{"formula": "Co1 Ga1 Ti2", "sg": "P4/mmm, No. 123", "case": "(110) surface, thickness t = 7.8 Å", "xc": "r2SCAN", "calculated electronic band gap [eV]": 0.00}
{"formula": "In1 N1 Ti3", "sg": "Cmmm, No. 65", "case": "S atom occupying a N lattice site (S_N), 1 out of 6", "xc": "r2SCAN", "cell length a [Å]": 8.565, "unit cell dimension b [Å]": 11.69, "c [Å]": 3.146, "doped-site bond distance d_avg, averaged over the 6 nearest neighbours [Å]": 2.295, "ΔV_atom/V_atom [%]": 3.162}